formula & symmetry & system & functional & remark & result & experiment \\
\hline
CoFe & No. 187 & - & DFT-r2SCAN & - & N(E) within ~0.2 eV of EF 1.016 states/eV per atom; mean magnitude of the group velocity on the Fermi surface 3.155 10⁵ m/s; spin polarisation near the Fermi level -75.03 %; maximum spin magnetic moment on a single atom 2.809 Bohr magnetons & Fe0.5Co0.5 (alloy): ordered moment = 2.9 μB (for Fe, neutron diffraction) \\
LiPtCdGa & F-43m & - & DFT-PBE & - & N(E) within ~0.2 eV of EF 0.304 states/eV per atom; mean magnitude of the group velocity on the Fermi surface 10.58 10⁵ m/s & - \\
Mo3Al & Immm & +1.5% shear strain between [010] and [001] & DFT-PBE & - & N(E) within ~0.2 eV of EF 0.769 states/eV per atom; mean magnitude of the group velocity on the Fermi surface 3.696 10⁵ m/s; strain energy 0.755 meV/atom; shear stress τ 1.028 GPa & - \\
Hf2CSe2 & No. 139 & - & DFT-r2SCAN & doubtful & N(E) within ~0.2 eV of EF 0.061 states/eV per atom & - \\
Cu4SbAs & P4mm & -1% uniaxial strain along [100] & DFT-PBEsol & - & N(E) within ~0.2 eV of EF 0.316 states/eV per atom; strain energy 0.573 meV/atom; uniaxial stress σ (positive in tension) -1.164 GPa & - \\
VPt2Te6 & No. 12 & - & DFT (LDA) & - & N(E) within ~0.2 eV of EF 0.622 states/eV per atom; spin polarisation near the Fermi level 49.92 %; maximum spin magnetic moment on a single atom 1.619 Bohr magnetons & - \\
R8 Ge & R-3 & - & DFT-PBE & - & N(E) within ~0.2 eV of EF 0.137 states/eV per atom; G_VRH 38.81 GPa; aggregate Young's modulus Y (VRH) 94.39 GPa; energy relative to the P63/mmc phase 130.8 meV/atom & Ge (Fd-3m): shear modulus = 54.5 GPa (isotropic aggregate from single-crystal elastic data), Young's modulus = 128 GPa \\
Ta2NbC3 & No. 71 & - & AM05 & - & N(E) within ~0.2 eV of EF 0.321 states/eV per atom & - \\